r²SCAN+rVV10 gives the (11-1) surface of CsPI3 (space group P21/c) (remark: perhaps lowered by a distortion) a surface energy of 0.15 J/m².
r²SCANh gives monoclinic ordered In₀.₉₃₇₅Al₀.₀₆₂₅Sb (space group Cm, monoclinic) a formation energy of -0.28 eV per atom.